Computed values

Within r2SCAN, a neutral Si vacancy (VSi) in CaPd2SiP in No. 107 (25-atom supercell, elemental reference states) is found to have a formation energy of 1.8 eV. A neutral C vacancy in Ta4CN in C2/m (36-atom cell, from the pure elements) was studied in HSE06 (remark: doubtful: it includes the strain energy of another functional's geometry), where its formation energy equals 2.7 eV.